Computed values

Q: What does DFT (r2SCAN) give for Cl incorporated on the O sublattice adjacent to an O interstitial in α-aluminum(III) oxide (R-3c) (in the q = -1 charge state)?
A: The Bader partial charge q on one oxygen atom lying 2.3 Å from the defect center is -1.66 e, the Bader partial charge q on one oxygen atom lying 2.4 Å from the defect center is -1.65 e, the Bader partial charge q on one aluminum atom lying 3.1 Å from the defect center is 2.50 e, the Bader partial charge q on one aluminum atom lying 3.7 Å from the defect center is 2.49 e, the Bader partial charge q on one oxygen atom lying 3.9 Å from the defect center is -1.66 e and the Bader partial charge q on one oxygen atom lying 4.2 Å from the defect center is -1.65 e.